Computed values

AlMe2Cl adsorbed on bare diamond(100), with symmetric dimers (2×1), non-dissociative adsorption, θ = 0.99 nm⁻² by rev-vdW-DF2//r²SCAN+rVV10 (remark: the same calculation in r2SCAN+rVV10 missed its lab check; partly dissociated, with a bond stretched by over 18%; at best metastable, as a reacted form is lower in r2SCAN+rVV10) -> adsorption energy (against half a free [AlMe2Cl]2 molecule) -0.47 eV
amorphous Ga-Zn-O with Ga:Zn = 1:5, Zn atom (neighbours O at 1.94, 1.96 and 1.98 Å; H at 1.72 and 1.82 Å; nearest metal Ga at 3.05 Å; 1.72 Å from the defect) at an O vacancy holding two H (charge +1; as two H on metals; the missing O was bonded to 2 Ga and 1 Zn; nearest metals Ga at 1.7 Å, Zn at 1.8 Å, Ga at 2.9 Å, Zn at 3.5 Å and Zn at 3.5 Å) by HSE06 on r²SCAN geometries (remark: a learned potential made the glass; the isotropic part lacks core polarization; this form is never the stable one in HSE06) -> isotropic ⁶⁷Zn hyperfine coupling -69.3 MHz, principal ⁶⁷Zn hyperfine value (smallest in size) -50.7 MHz, principal ⁶⁷Zn hyperfine value (middle in size) -70.1 MHz, principal ⁶⁷Zn hyperfine value (largest in size) -87.2 MHz
AlN, H interstitial defect neighboring a H interstitial defect, charge -1, spin 1/2, about C3v symmetry, nucleus: Al with 4 N at 1.87 to 1.90 Å and 1 H at 2.00 Å, 2.0 Å from the atom with the most spin, mean of 3 alike by DFT-HSE06 (remark: this charge is never the stable one; the isotropic part lacks core polarization) -> isotropic ²⁷Al hyperfine coupling a -9.99 MHz, axial ²⁷Al hyperfine coupling b (A∥ = a + 2b) 1.09 MHz
a-Hf<sub>2</sub>Si<sub>2</sub>O<sub>5</sub>N<sub>2</sub>, reaction Si-N + NH3 → Si-NH2 + H-N of one molecule with one Si-N bond, one typical 1.7 Å Si–N bond, bonded neighbours: 2 O and 2 N for the target Si, 3 Si for the outgoing N, whose back-bonds lie at 122° and 123° to the bond by r²SCAN+rVV10 (remark: a learned potential made the glass; other bonds change too; the attacked bond doesn't fully break) -> zero-point correction to the reaction energy (from the free gas and the empty glass) 0.11 eV
Cl<sub>2</sub>(ads) on clean Ta(110), coverage 0.81 per nm², reacted: split into 2 × Cl (on Ta), 1 Cl-Cl bond opened by vdW-DF2 -> shortest bond from adsorbate Cl to surface Ta 2.67 Å
interstitial H near the monoclinic HfO<sub>2</sub>(001)/amorphous SiO<sub>2</sub> interface, 4.4 Å into the amorphous SiO2 from interface 2, bonded to 1 O at charge +1, bonded to 1 Si at charge -1, Fermi level at the VBM of monoclinic HfO2, against H2 molecules by HISS (remark: one site in one model; not checked against measurements) -> formation energy (charge 0) 2.35 eV, formation energy (charge -1) 5.68 eV
Mo(CO)3/β-Mo2N(001) (mixed Mo/N termination) by RPBE//rev-vdW-DF2 (remark: the same calculation in rev-vdW-DF2 missed its lab check; some starts fell apart, so it may be short-lived) -> formation energy (against Mo(s), CH4(g), H2O(g) and H2(g)) 5.90 eV
cubic Ge in Fd-3m, Sb_Ge at the (111) extrinsic stacking fault, q = 0, incl. its charge carrier as under heavy doping, this site minus the bulk site by HSE06 on r²SCAN geometries (VASP) (remark: not checked against measurements; the cell has little or no gap) -> site energy (1.2 Å from the fault's middle, in cubic stacking) -0.018 eV, site energy (2.0 Å from the fault's middle, in hexagonal stacking) -0.042 eV, site energy (4.5 Å from the fault's middle, in hexagonal stacking) -0.048 eV
K_i in amorphous ZrSiO<sub>4</sub>, charge q = +1, average of all cells by DFT-r2SCAN (remark: a learned potential made the glass) -> Bader charge of K (at the transition state of migration) 0.81 e, net spin moment (at the transition state of migration) 0 μB, distance from K to its nearest atom (at the transition state of migration) 2.36 Å, strain energy of the glass (at the transition state of migration) 1.46 eV
(2×1)-reconstructed Si(100) carrying one H on every dimer atom, etch step H(g) → H (on its neighbour Si), with the surface's Si-Si parted (the first reaction of H• near the Si-Si dimer bond of (*O)(*Si)(*SiH)SiH; O inserted in one of its back bonds), 1.18 nm² surface cell by r²SCAN+rVV10 (remark: this method missed its lab check on barriers; another bond may react more easily; no saddle was found; semilocal DFT tends to lower or remove radicals' barriers) -> activation barrier (from the start of the path) 0.00 eV
a-In–Ga–Zn–O with cation ratio In:Ga:Zn = 4:1:1, In atom (with a share of the trapped electrons; neighbours O at 2.07, 2.21, 2.24 and 2.33 Å; nearest metal In at 2.84 Å; 2.47 Å from the defect) at interstitial H (charge -1; as a hydroxyl; nearest metals In at 2.4 Å, In at 2.5 Å, In at 2.8 Å, In at 2.9 Å and In at 2.9 Å) by DFT-r2SCAN (remark: not checked against measurements; a learned potential made the glass; it may ionize in a larger cell; metals trap two of the electrons, and in HSE06 such forms are almost never as stable as charge +1; includes a lasting rearrangement of the glass; without the cell's charged background, about 0.2 eV higher per unit of positive charge; with the core hole its sign may differ) -> initial-state In 1s binding-energy shift (relative to its element's mean in the defect-free film) 0.28 eV, initial-state In 1s binding-energy shift (relative to the same atom without the defect) 0.70 eV
AlMe2Cl adsorbed on 4H-SiC(0001), with one OH on each top Si atom, coverage 1.02 per nm², intact by CCSD(T)-corrected RPA+rSE//r²SCAN+rVV10 (remark: not checked against measurements; an idealized termination; counts from the monomer, though the vapour can be largely dimers) -> adsorption energy (negative if bound) -0.90 eV
amorphous Si<sub>3</sub>N<sub>4</sub> with 4.3×10¹⁴ cm⁻² NH<sub>2</sub> and 4.3×10¹⁴ cm⁻² NH, reaction tBuCOOH → O2CtBu* + H* (by O-H scission, opening one of the surface's Si-N bonds; tBuCOOH = pivalic acid), 1.16 nm² supercell by r²SCAN+rVV10 (remark: its edge-sharing tetrahedra may be unusually reactive; one patch of a glass that a learned potential made; the slab has a lower form) -> length of the new H-N bond in the product 1.01 Å, length of the new O-Si bond in the product 1.72 Å
amorphous InGaZnO<sub>4</sub> generated with a cooling rate of 270 K/ps, O atom (bonded to 1 In and 2 Ga; 4.00 Å from the defect) at an O vacancy (charge 0; the missing O was bonded to 1 In, 1 Ga and 2 Zn; nearest metals Ga at 1.7 Å, In at 1.8 Å, Zn at 2.5 Å, Zn at 2.6 Å and Ga at 3.4 Å) by DFT-r2SCAN (remark: such values missed their lab check; a learned potential made the glass) -> quadrupole coupling C_Q of ¹⁷O 5.23 MHz, field-gradient asymmetry η 0.46
orthorhombic ScSi in Cmcm, complex of one Sc atom on an Si site and one Si vacancy by PBEsol + transition-state theory with r²SCAN vibrations (remark: the same calculation in r2SCAN missed its lab check on diffusion in compounds) -> log10 of the defect's own diffusion coefficient in cm²/s at 300 °C (along a) -29.7
non-crystalline SiO<sub>2</sub> carrying 4.1 OH per nm² of surface, surface O atom (bonded to Si, and to Si of the adsorbate; 0.4 Å below the adsorbate-free surface's top heavy atom) beside the adsorbed product of the step O-H* + SiMe3(NC4H8) → O-SiMe2(NC4H8)* + CH4, areal coverage of 0.69 per square nanometer by r²SCAN ΔSCF on r²SCAN+rVV10 geometries (remark: its lab check passed, but had no case like this; one small patch, and a learned potential made the glass; the surface is metastable, as it has a lower form; the product may have lower forms) -> core-level O 1s binding energy (from the vacuum level of the adsorbate-free surface, calibrated to one measured line) 537.82 eV, core-level O 1s binding-energy shift (relative to the substrate's own line) -0.39 eV, initial-state part of the O 1s shift (relative to the substrate's own line) -0.36 eV, final-state (screening) part of the O 1s shift (relative to the substrate's own line) -0.03 eV
amorphous Al2O3 with 7.2 OH per nm², reaction [C4H9O3P]H* + Ru(EtCp)2 → [C4H9O3P]Ru(EtCp)* + EtCpH (Ru(EtCp)2 = bis(ethylcyclopentadienyl)ruthenium) at a full inhibitor layer of butylphosphonic acid (bound by BuPO3H2 + OH* → PC4H10O3* + H2O; 5.4 per nm²), less one molecule per cell,, 1.11 nm² cell, gas at 10 Pa by transition-state theory on optB88-vdW//r²SCAN+rVV10 (remark: not checked against measurements; one patch of a glass that a learned potential made; the reference layer relaxed to a lower form; the slab has a lower form; with estimated vibrations) -> log10 of the net rate per site in s⁻¹, ignoring competing reactions (150 °C) -15.8, log10 of the net rate per site in s⁻¹, ignoring competing reactions (250 °C) -13.2, log10 of the net rate per site in s⁻¹, ignoring competing reactions (350 °C) -11.5
a-In–Ga–Zn–O with cation ratio In:Ga:Zn = 1:4:1, Ga atom (neighbours O at 1.82, 1.84 and 1.86 Å; nearest metal Ga at 2.94 Å; 1.88 Å from the defect) with the most spin in its sphere at an O vacancy (charge +1; the missing O was bonded to 1 In and 1 Ga; nearest metals Ga at 1.9 Å, In at 1.9 Å, Ga at 2.7 Å, Zn at 3.0 Å and Ga at 3.6 Å) by LAK on r²SCAN geometries (remark: not checked against measurements; a learned potential made the glass; the isotropic part lacks core polarization; this form is never the stable one in HSE06) -> isotropic ⁶⁹Ga hyperfine coupling 1305 MHz, principal ⁶⁹Ga hyperfine value (smallest in size) 1239 MHz, principal ⁶⁹Ga hyperfine value (middle in size) 1241 MHz, principal ⁶⁹Ga hyperfine value (largest in size) 1435 MHz
Al<sub>2</sub>O<sub>3</sub>/Rh(111) interface with fcc Rh and a thin melt-quenched Al<sub>2</sub>O<sub>3</sub> layer, surface cell of 100 Å², layer of 50 atoms/nm², ensemble average over 2 samples by PBEsol + Boltzmann transport (remark: the same calculation in r2SCAN missed its lab check; a learned potential made the layer) -> diffuseness 1 - p of electron scattering (share of drift momentum lost, 0 if specular) 0.821, added resistivity times thickness per surface of a thick film 4.29 μΩ cm nm
adsorbed MoF<sub>6</sub> on Mo(110) with preadsorbed C<sub>2</sub>H<sub>5</sub> at 3.6 per nm², surface cell area 1.12 nm² by rev-vdW-DF2 (remark: this method missed its lab check on clean surfaces; the layer rearranges into a higher form than its reference, and a lower one may exist; it binds differently on the clean surface) -> change in adsorption energy from the clean surface (positive if weaker) -0.46 eV
monoclinic HfO<sub>2</sub> in P2<sub>1</sub>/c, Si dopant on a Hf site, lowest-energy configuration for each charge state by DFT-r2SCAN (remark: not checked against measurements) -> transition level above valence band (+1/0) 0.11 eV, pressure coefficient of the transition level's height above the valence band (+1/0) 33 meV/GPa, pressure coefficient of the transition level's depth below the conduction band (+1/0) -27 meV/GPa
dissociation of gaseous GeF<sub>2</sub>(NH<sub>2</sub>)⁺ into GeF(NH<sub>2</sub>) and F⁺ by ωB97M-V//ωB97X-D3(BJ) (remark: not checked against measurements) -> dissociation energy at 0 K 11.99 eV
(001)-oriented polar orthorhombic Hf<sub>0.5</sub>Zr<sub>0.5</sub>O<sub>2</sub> (space group Pca2_1) between short-circuited titanium-terminated TiN(111) electrodes, abrupt-interface monodomain model, ordered alloy 8 cation planes thick, TiN (rock salt) epitaxially strained to the film, P vs. cubic fluorite, added N coverage of 1/2 per outermost cation at the upper interface, P toward the upper interface by RPBE on r²SCAN+rVV10 geometries (remark: the same calculation in HSE06 missed its lab check; a band edge is near the Fermi level in r2SCAN+rVV10, so carriers may spill into the film) -> electron barrier (interface that the polarization points away from) 0.72 eV, electron barrier (interface that the polarization points toward) 0.27 eV, hole barrier (interface that the polarization points away from) 3.40 eV, hole barrier (interface that the polarization points toward) 3.86 eV
CuAu-type NaBi, r²SCAN geometry by r²SCAN+SOC + Boltzmann transport with a constant mean free path (remark: the same calculation in r2SCAN missed its lab check; without dispersion, so weakly bound layers or chains may lie too far apart; the lattice has imaginary phonons at 295 K in one or more functionals; a component's sign depends on the scattering that is assumed; so anisotropic that a polycrystal's value can lie far from the mean) -> ordinary weak-field Hall coefficient at 295 K (negative if electron-like) (field along a) -2.68 ×10⁻¹⁰ m³/C, ordinary weak-field Hall coefficient at 295 K (negative if electron-like) (field along c) -1.87 ×10⁻¹⁰ m³/C, ordinary weak-field Hall coefficient at 295 K (negative if electron-like) (averaged over directions) -2.41 ×10⁻¹⁰ m³/C
Al-doped anatase TiO<sub>2</sub> with 2 Al substituting for Ti and 1 oxygen vacancy per 8 formula units, single SQS, zero stress, space group P-1 by r²SCAN+rVV10 (remark: not checked against measurements; the anatase cell is partly reconstructed) -> effective coordination number of Al 4.8, largest displacement of Al from its ideal site 0.30 Å, largest displacement of O from its ideal site 1.28 Å
HCN(a) → CN(a) + H(a) on the W(110) facet by optB88-vdW//rev-vdW-DF2 (remark: not checked against measurements) -> reaction energy (each species adsorbed separately) -0.03 eV
CoSi in P213, free-standing 0.98 nm diameter [111] nanowire, 54 atoms per repeat, as Co27Si27, 300 K, current along the wire by PBEsol on rescaled r²SCAN geometries (remark: not checked against measurements; partly reconstructed from the ideal cut; the k-mesh may miscount a channel) -> ballistic conductance 1.34 G₀, ballistic conductance per cross-sectional area 0.138 ×10¹⁵ S/m², ratio to the bulk's ballistic conductance per area 1.77, ratio to the bulk's conductivity (at the same constant relaxation time) 0.733, share of the ballistic conductance in the majority spin channel 52 %
gaseous Nb(OMe)3⁻, doublet, anion of: trimethoxoniobium by PBE0-D3(BJ)//ωB97X-D3(BJ) -> electronic energy of the quartet relative to the doublet 0.03 eV
a-In–Ga–Zn–O with cation ratio In:Ga:Zn = 1:2:1, O atom (bonded to 1 In, 1 Ga and 1 Zn; to 2 In, 1 Ga and 1 Zn without the defect; 2.85 Å from the defect) at an O vacancy holding one H (charge +1; as H on metal; the missing O was bonded to 1 In, 1 Ga and 1 Zn; nearest metals Ga at 1.7 Å, Zn at 1.9 Å, In at 2.9 Å, Zn at 3.5 Å and Ga at 3.5 Å) by DFT-r2SCAN (remark: not checked against measurements; a learned potential made the glass; includes a lasting rearrangement of the glass; without the cell's charged background, about 0.2 eV higher per unit of positive charge; with the core hole its sign may differ) -> initial-state O 1s binding-energy shift (relative to its element's mean in the defect-free film) -0.12 eV, initial-state O 1s binding-energy shift (relative to the same atom without the defect) -0.42 eV
gas-phase dissociation Co(MeCp)(CO) → Co(MeCp) + CO by PBE0-D3(BJ)//ωB97X-D3(BJ) (remark: not checked against measurements) -> bond dissociation energy at 0 K 2.18 eV
gas-phase dissociative ionization e⁻ + AlCl2(NMe2) → AlCl(NMe2) + Cl⁺ + 2 e⁻ by r²SCAN-D4//ωB97X-D3(BJ) (remark: not checked against measurements) -> thermochemical threshold energy at 0 K 18.03 eV
free-standing Hf<sub>0.5</sub>Zr<sub>0.5</sub>O<sub>2</sub> slab (parent phase: tetragonal P42/nmc, orientation: (110), cation layers: 6), 3.6 x 3.6 x 5.2 Å reference cell for hkl, interleaved Hf and Zr planes, top and bottom surfaces each with 4 H<sub>2</sub>O adsorbed per 26 Å² cell by PBEsol on r²SCAN+rVV10 geometries (remark: not checked against measurements; some molecules are loosely bound and turn easily; sensitive to the arrangement of H) -> magnitude of the difference between its faces' vacuum levels 0.01 eV